{"formula": "tetragonal Pb2LaF7", "sg": "I4", "xc": "DFT-r2SCAN", "magnetic moment per atom [μ_B/atom]": 0.00}
{"formula": "monoclinic La2LuScO6", "sg": "C2/m", "xc": "DFT-r2SCAN", "heat of formation [eV per atom]": -3.78}
{"formula": "tetragonal YOCl", "sg": "P4/nmm", "xc": "r2SCAN+rVV10", "mass per unit volume [g/cc]": 4.66, "energy of cohesion [eV per atom]": 6.34}
{"formula": "tetragonal LiGaGeO4", "sg": "P4_122", "xc": "r2SCAN+rVV10", "highest hole effective mass in any crystal direction [m_e]": 4.87, "separation ΔE between the top valence band and the next lower band at the hole band edge [eV]": 0.18, "smallest splitting between the lowest and next conduction bands near the conduction band minimum [eV]": 1.55}
{"formula": "tetragonal CsHf2TiTe2", "sg": "P4/mmm", "xc": "r2SCAN+rVV10", "heat of formation [eV per atom]": -0.71}
{"formula": "Ge grown at 650 °C and doped with Ga to 10^19.95 cm⁻³", "xc": "HSE (25% exact exchange in Si, 33% in Ge) defect energies with mass action", "log₁₀ of the valence-band hole concentration in cm⁻³": 19.95, "supersaturation expressed as a chemical potential difference [eV]": -0.328}
{"formula": "NC–Si(NH)–O–Si–H surface dimer under +1.5% strain", "xc": "VASP (PBE, half hole)", "shift of the nitrogen 1s core level [eV]": -0.82, "ΔE_B(Si 2p) of the left atom [eV]": 1.47}
{"formula": "defect formed in silicon by removing 2 Si and inserting 1 B, 1 O and 1 H (structure 016681)", "xc": "Our DFT code (PBEsol)", "energy difference ΔE with respect to the starting configuration [eV]": -0.19}
{"formula": "C-polar 3C-SiC(111) surface with 2/3 ML of H and 1/3 ML of Cl at a strain of +2%", "xc": "VASP (HSE06)", "ionization energy I [eV]": 6.00, "vacuum level relative to the conduction band minimum [eV]": 3.88}
{"formula": "tetragonal Ba3PbNd8Pd4O20", "sg": "I4/m", "case": "no spin", "xc": "DFT-r2SCAN", "mass per unit volume [g/cc]": 7.77}
{"formula": "trigonal HfOsPt2(0001) slab", "sg": "P-3m1", "xc": "DFT-r2SCAN", "WF [eV]": 4.80}
{"formula": "HfBrCl", "sg": "P3m1", "xc": "r2SCAN+rVV10", "magnetic moment per atom [μ_B/atom]": 0.00}